RPBE run on Zr2Si (I4/mcm, #140), pair made of a Zr vacancy and an interstitial N atom (V_Zr–N_i) (remark: not checked against measurements) finished: formation energy relative to the most stable N site in the extreme Zr-rich limit, where a native defect has zero formation energy = 4.47 eV, formation energy relative to the most stable N site in the extreme Si-rich limit, where a native defect has zero formation energy = 2.45 eV, formation energy above that of the most favorable N site, for chemical potentials at the middle of their allowed range = 3.37 eV
DFT-r2SCAN run on Os2Al3 (I4/mmm), interstitial N next to a vacancy of Al, vacancy on the 2a Al site (remark: not checked against measurements; a lower pair with a displaced host atom isn't counted; only metastable, as the same atoms are lower as a pair) finished: formation energy relative to the most stable N site in the extreme Os-rich limit, where a native defect has zero formation energy = 2.77 eV, formation energy relative to the most stable N site in the extreme Al-rich limit, where a native defect has zero formation energy = 3.83 eV, formation energy above that of the most favorable N site, for chemical potentials at the middle of their allowed range = 3.30 eV